First-principles data

Au2Cu3 in I4/mmm, at 3 GPa by DFT-PBEsol → lowest optical phonon at the zone centre (negative if imaginary) 86.66 cm⁻¹
NbRhPtAg in I-4m2 by DFT-PBEsol → lowest optical phonon at the zone centre (negative if imaginary) 133.3 cm⁻¹, resistivity from phonons at 300 K (in the basal plane) 11.94 μΩ cm, resistivity from phonons at 300 K (along c) 7.461 μΩ cm, electron-phonon coupling constant λ 0.204, electrons' mean free path at 300 K 12.37 nm